Simulation summary

When Ga6Se7 (P2_1/m) (at 8 gigapascals) is calculated with rev-vdW-DF2, the calculated band gap Eg is 0.0 eV. We ran optB88-vdW on a 2D slab of WS2 (using the WSe2 cell parameters) (remark: without LO-TO splitting) and found that its top zone-centre optical mode is 400 cm⁻¹. We ran r2SCAN+D3(BJ) on MoTiTa2S8 (Pmm2) and found that its electronic density of states near the Fermi level (within about 0.4 eV) is 0.561 states/eV per atom. When Pb3ZrTi2O9 (Pmm2) (+2% biaxial strain in the (001) plane) is calculated with PET-MAD-S 1.6 (machine-learned potential), the average volume per atom is 14 Å³/atom. We ran DFT (PBE) on a 2D slab of Ge2MoCrTe6 and found that its largest on-site spin moment is 2.922 μ_B. When ScK3Cl6 (Fm-3m) is calculated with DFT (r2SCAN), the calculated band gap Eg is 4.6 eV. We ran DFT (PBEsol) on Sn3GeO8 (R-3) (remark: without LO-TO splitting) and found that its top zone-centre optical mode is 642 cm⁻¹. When AlInO3 (C2/m) is calculated with optB88-vdW, the me* is 0.26 m_0. We ran DFT (PBE) on Zn2Pb4SeTe5 (Pm) (-1% strain applied along the [100] axis) (remark: doubtful) and found that its hole eff. mass (directional harmonic avg.) is 0.505 m_0. We ran DFT (PBE) on AgIn (P4mm) (started as P4mm) and found that its E_form is 0.0 eV atom⁻¹. When Ga8P7Sb (Cm) (+3% uniaxial strain along [010]) is calculated with DFT (PBE), the average volume per atom is 22 Å³/atom. We ran CHGNet 0.3.0 (machine-learned potential) on Ti3SiO8 (C2/m) and found that its average volume per atom is 10 Å³/atom. When Sr2HfSnO6 (P4/mmm) (at 6 GPa) is calculated with PET-OMat-S (machine-learned potential), the average volume per atom is 14 Å³/atom. When tetragonal TiPbO3 (P4mm) (+2.4% strain applied along the [001] axis) is calculated with DFT (PBEsol) (remark: doubtful: it relaxed to a cell whose proportions differ from the given one's by over 8%), the calculated minimum vertical band gap is 2.499 eV. We ran GW (G₀W₀@PBE) on anatase-type ZrO2 (under biaxial strain of -3% in the (110) plane) and found that its calculated band gap Eg is 5.5 eV. Measurements on unstrained ZrO2 (phase not stated) find a band gap of 5.83 eV. We ran DFT (PBEsol) on AlCuRuNb (Pmmm) (under biaxial strain of +2.4% in the (001) plane) (remark: doubtful) and found that its avg. in-plane stress (+ = tension) is 9.054 GPa.